ZrHf2Se4Te2 (space group C2/m) was studied in r2SCAN-L (remark: doubtful: it includes the strain energy of another functional's geometry), where its heat of formation equals -1.31 eV atom⁻¹.
Within PET-OMat-S (machine-learned potential), Mo6Ta5Nb (space group Immm) is found to have a heat of formation of -0.16 eV atom⁻¹.
Within BEEF-vdW, Rh5Ni3 (space group P4/mmm) (remark: doubtful: it includes the strain energy of another functional's geometry) is found to have a heat of formation of 0.08 eV atom⁻¹.
SnIn2Cu2Sb (space group R3m) was studied in TM, where its heat of formation equals 0.00 eV atom⁻¹.
SnCuAu2 (space group Fm-3m) was studied in PBEsol+D3 (remark: doubtful: it includes the strain energy of another functional's geometry), where its heat of formation equals -0.06 eV atom⁻¹.
ordered Ga2Se0.5Te2.5 (space group Imm2) was studied in r2SCAN, where its heat of formation equals -0.15 eV atom⁻¹.
Within HSE06, Al3CoTa2 (space group P6_3/mmc) (remark: doubtful: it includes the strain energy of another functional's geometry) is found to have a heat of formation of -0.37 eV atom⁻¹.
MoTa2Ge2Si4 (space group C222) was studied in PBEsol, where its heat of formation equals -0.46 eV atom⁻¹.